{"compound": "HfTa4Re5", "space_group": "P4/mmm", "system": "(105) slab", "method": "r²SCAN", "surface energy [J/m2]": 3.31}
{"compound": "Ac3SnSe2", "space_group": "P-3m1", "system": "(01-12) slab", "method": "r2SCAN+rVV10", "work function [eV]": 2.87}
{"compound": "lithium nickel borate", "space_group": "P-6", "method": "r2SCAN+U", "volume [Å³/atom]": 9.3}
{"compound": "sanbornite (barium disilicate)", "method": "r²SCAN", "net magnetic moment [μB/atom]": 0.00}
{"compound": "monoclinic zinc diarsenide", "system": "(210) slab", "method": "r²SCAN", "surface energy [J/m2]": 0.51}
{"compound": "Cs2RbAg3P2", "space_group": "R-3m", "system": "temperature: 300, mass of: Cs, mass: 39.1", "method": "Boltzmann equation in r2SCAN+rVV10, with Cs's mass set to 39.1", "mean lattice thermal conductivity at 300 K by the Boltzmann equation in r2SCAN, with one element's mass changed [W/(m K)]": 0.50, "lattice thermal conductivity in its best direction at 300 K by the Boltzmann equation in r2SCAN, with one element's mass changed [W/(m K)]": 0.52, "lattice thermal conductivity in its worst direction at 300 K by the Boltzmann equation in r2SCAN, with one element's mass changed [W/(m K)]": 0.46, "ratio of the best direction's lattice thermal conductivity to the worst's at 300 K by the Boltzmann equation in r2SCAN, with one element's mass changed": 1.12, "mean lattice thermal conductivity with one isotope of each element at 300 K by the Boltzmann equation in r2SCAN, with one element's mass changed [W/(m K)]": 0.50, "mean width of the phonons, as a share of their frequency, at 300 K by the Boltzmann equation in r2SCAN, with one element's mass changed [%]": 6.18}
{"compound": "Y2Cu2In", "space_group": "P4/mbm", "method": "r²SCAN", "phonon-limited resistivity at 300 K along the best direction in r2SCAN, with any correction for spin-orbit coupling [μΩ cm]": 29.52}
{"compound": "SrZnPF", "space_group": "P4/nmm", "method": "HSE06 with spin-orbit coupling where it matters, at 300 K", "density-of-states mass of the electrons in HSE06 [mₑ]": 0.39}
{"compound": "Pr4Mg5Ge6", "space_group": "Cmc21", "system": "(130) slab", "method": "r²SCAN", "work function [eV]": 3.02}
{"compound": "SbO2(OH)", "space_group": "P21/c", "system": "temperature: 300", "method": "HSE06", "lattice thermal conductivity along c at 300 K by the Boltzmann equation in HSE06 [W/(m K)]": 10.72}
{"compound": "BaLaCuTe3", "space_group": "Cmcm", "method": "r²SCAN", "density [g/cm³]": 5.89, "energy above competing phases [meV/atom]": -16, "cohesive energy [eV/atom]": 4.31}
{"compound": "gadolinium aluminate perovskite", "space_group": "Pnma", "method": "Boltzmann equation in r2SCAN", "remark": "without scattering by spins", "ratio of the best direction's lattice thermal conductivity to the worst's at 300 K by the Boltzmann equation in r2SCAN": 1.28, "lattice thermal conductivity in r2SCAN at 300 K in the worst direction [W/(m K)]": 8.60, "mean lattice thermal conductivity at 300 K by the Boltzmann equation in r2SCAN [W/(m K)]": 9.90}